1. monoclinic lanthanum scandium indium oxide (La2ScInO6) (P2_1/c), holes: r2SCAN+SOC peak τ-scaled power factor σS²/τ at 300 K 8.9 ×10¹⁰ W/(m K² s), peak τ-scaled power factor σS²/τ at 600 K 18 ×10¹⁰ W/(m K² s), peak τ-scaled power factor σS²/τ at 900 K 23 ×10¹⁰ W/(m K² s)
2. orthorhombic platinum silicide (PtSi) (Cmcm): DFT-r2SCAN platinum electric field gradient (V_zz) 45.2 ×10²¹ V/m², EFG asymmetry parameter η at the Pt site 0.16
3. monoclinic palladium gold telluride (Pd8AuTe2) (C2/m): DFT-r2SCAN gold electric field gradient (V_zz) -4.11 ×10²¹ V/m², EFG asymmetry parameter η at the Au site 0.35, absolute value of the nuclear quadrupole coupling constant of gold 54.3 MHz, highest Au NQR frequency 27.7 MHz
4. triclinic BaCo(SO4)2 (P-1), T/K = 300: r2SCAN+U phonon thermal conductivity along the a axis 1.5 W/m·K, lattice thermal conductivity along [010] 1.5 W/m·K, phonon thermal conductivity parallel to c 1.2 W/m·K
5. monoclinic InTeS (P2_1/c): r2SCAN+SOC (remark: The undoped crystal's own electrons and holes change the coefficient by 10 μV/K or more up to 10¹⁹ per cm³ at 300 K, up to 10²⁰ at 600 K and up to 10²⁰ at 900 K, and the second set's often at heavier doping and lower temperature too. Those values hang on the gap, and on giving electrons and holes the same relaxation time. r2SCAN usually makes a gap too narrow. HSE06 gives these bands a gap of 0.46 eV) intrinsic Seebeck coefficient at 300 K 21 μV K⁻¹, intrinsic Seebeck coefficient at 600 K 29 μV K⁻¹, intrinsic Seebeck coefficient at 900 K 19 μV K⁻¹
6. monoclinic cesium uranium molybdenum oxide (Cs2UMo3O12) (P2/c): r2SCAN+U formation energy from the elements -2.33 eV atom⁻¹
7. cubic Co-Pd compound CoPd7 (Fm-3m): DFT-r2SCAN abs. cross section per particle volume (small sphere in water, 400–700 nm) 16 μm²/μm³, abs. cross section per particle volume (small sphere in water, 700–1350 nm) 3.2 μm²/μm³
8. tetragonal La-Rh-Au compound La2Rh2Au (P4/mbm): DFT-r2SCAN EFG asymmetry parameter η at the La site 0.73
9. orthorhombic Sn2O(CN2) (Pccn): HSE06+SOC intrinsic Seebeck coefficient at 900 K -105 μV K⁻¹
10. orthorhombic zirconium iron silicide (ZrFeSi) (Pnma): DFT-r2SCAN stiffness constant D in the magnon dispersion E = Dq² 593 meV Å², exchange stiffness A 10 pJ/m
11. BaCoF4 (I4/mcm): r2SCAN+U shifted to the HSE06 gap long-wavelength limit of the optical refractive index n_∞ 1.51, ε_inf 2.29, refractive index at a wavelength of 589 nm 1.52, birefringence Δn at long wavelengths 0.015, birefringence at 589 nm 0.016, V-number 70
12. normal spinel Mg2TiO4, Ti_i: r2SCAN with HSE06 band edges ε(1+/0) − E_v 4.86 eV, donor ionization energy (1+/0) 1.44 eV, acceptor ionization energy (0/1−) 5.49 eV, E_c − ε(0/1−) 0.81 eV
13. triclinic Fe-Co-Ir compound FeCo7Ir2 (P-1), 193Ir Mössbauer spectrum: DFT-r2SCAN QS(Ir) -0.24 mm/s, iridium electric field gradient (V_zz) -1.40 ×10²¹ V/m², EFG asymmetry parameter η at the Ir site 0.79
14. Na5Dy4Si4O16F (I-4), at 300 K: DFT-r2SCAN 4ph percentage of the scattering rate of heat-carrying modes 16
15. tetragonal Cu-Au-Ga compound Cu2Au4Ga (I4/mmm): DFT-r2SCAN gold electric field gradient (V_zz) 14.2 ×10²¹ V/m², EFG asymmetry parameter η at the Au site 0.76
16. rhombohedral Bi2Sb2Te3Se3 (R3m): HSE06+SOC σ_aa/τ at zero doping and T = 900 K 3.1 ×10¹⁸ per Ω m s, intrinsic c-axis conductivity normalised by the relaxation time τ at 300 K 0.17 ×10¹⁸ per Ω m s, intrinsic c-axis conductivity normalised by the relaxation time τ at 600 K 0.55 ×10¹⁸ per Ω m s, intrinsic c-axis conductivity normalised by the relaxation time τ at 900 K 0.99 ×10¹⁸ per Ω m s
17. monoclinic bismuth rhenium oxide (BiRe2O6) (C2/c): HSE06+SOC undoped Seebeck coefficient at 300 K in the density-of-states scattering model 2 μV K⁻¹
18. hexagonal Sc-Fe-Sn compound Sc6FeSn2 (P-62m): DFT-r2SCAN mean spins by Hirshfeld partitioning (Fe) 2.37 μB
19. triclinic potassium ruthenium chloride (KRuCl4) (P-1): r2SCAN+rVV10 m_e* (11° from [110]) 3.7 m0, m_e* (4° from [1−10]) 15 m0
20. monoclinic Sn5TeSe4 (C2/m), holes: r2SCAN+SOC (remark: The undoped crystal's own electrons and holes change the coefficient by 10 μV/K or more up to 10¹⁸ per cm³ at 300 K, up to 10¹⁹ at 600 K and up to 10²⁰ at 900 K, and the second set's often at heavier doping and lower temperature too. Those values, of which some even have their sign reversed, hang on the gap, and on giving electrons and holes the same relaxation time. r2SCAN usually makes a gap too narrow. HSE06 gives these bands a gap of 0.14 eV) maximum PF/τ at 600 K with a Seebeck coefficient of at least 100 μV/K in magnitude 67 ×10¹⁰ W/(m K² s)
21. Ba3PtAu (Cmmm): DFT-r2SCAN platinum electric field gradient (V_zz) -10.7 ×10²¹ V/m², EFG asymmetry parameter η at the Pt site 0.50
22. double perovskite Ca2ScSbO6, W_Sb: r2SCAN with HSE06 band edges (remark: further charges may be stable) ε(1+/0) − E_v 4.33 eV, donor ionization energy (1+/0) 1.45 eV
23. Ag4Au4In (I4/mmm): DFT-r2SCAN gold electric field gradient (V_zz) -2.24 ×10²¹ V/m², EFG asymmetry parameter η at the Au site 0.31, absolute value of the nuclear quadrupole coupling constant of gold 29.6 MHz, highest Au NQR frequency 15.0 MHz
24. Hf3O3N2 (Cmcm), Cr on Hf's site, site 8f at 0 0.14 0.56, in the growth that favours it most: r2SCAN with HSE06 band edges formation energy E_f of the defect with charge +2 for a Fermi level at the top of the valence band 0.68 eV, formation energy E_f of the defect with charge +1 for a Fermi level at the top of the valence band 1.44 eV, formation energy E_f of the defect with charge 0 for a Fermi level at the top of the valence band 2.61 eV, formation energy E_f of the defect with charge -1 for a Fermi level at the top of the valence band 4.34 eV, formation energy E_f of the defect with charge -2 for a Fermi level at the top of the valence band 7.93 eV